Calculations on MgZnSn₂Sb₄ (magnesium zinc tin antimonide) (I-42m) with DFT-HSE06 yield a theoretical Eg^dir of 0.24 eV and a theoretical band-gap energy (incl. SOC) of 0.00 eV.

Calculations on CsNbSBr₄ (C2) with a fit to the RPA's screening (on r2SCAN's bands) yield a screening parameter μ of 1.19 Å⁻¹.

With DFT-r2SCAN, we obtain for LaSiO₃F (P-62c) a heat of formation of -3.62 eV/atom.

With DFT-r2SCAN, we obtain for K₃Sr₂Ca₂Bi₃F₂₀ (Amm2) (element: F) a surface V_F formation energy of 4.78 eV.

With DD-r2SCANH with spin-orbit coupling, we obtain for Rb2TiO3 (Cmcm) an Eg^dir − Eg (DD-r2SCANH) of 0.00 eV.

With DFT-r2SCAN, we obtain for BeSiP₂ (I-42d) a density ρ of 2.46 g/cm^3, a signed distance to the hull of all other phases (positive above) of -153 meV/atom and a cohesive energy per atom of 4.26 eV/atom.

Calculations on La2TeO6 (P321) with DFT-r2SCAN yield a compression modulus of 80 GPa.

Calculations on monticellite (CaMgSiO4) (Pnma) with r2SCAN+U, at the ground state's structure yield an estimated depth of the Ce³⁺ 5d level below the conduction band edge of 0.94 eV.

Calculations on BaLa₂ZnO₅ (barium lanthanum zinc oxide) (I4/mcm) with DFT-HSE06 yield a theoretical Eg^dir of 4.94 eV, a density ρ of 6.76 g/cm^3 and a signed distance to the hull of all other phases (positive above) of 11 meV/atom.

With r2SCAN+rVV10, we obtain for CaNb₂Se₄ (calcium niobium selenide) (Pbcm) a density ρ of 5.71 g/cm^3, a signed distance to the hull of all other phases (positive above) of 27 meV/atom and a cohesive energy per atom of 5.18 eV/atom.

With DFT-r2SCAN, we obtain for MnTi₂O₆ (manganese titanium oxide) (Pbcn) a volume of 9.8 Å3/atom.

Calculations on Sr₃NiCu₂ intermetallic (Cmcm) with DFT-r2SCAN yield a shear elastic modulus of 11 GPa and a tensile modulus of 28 GPa.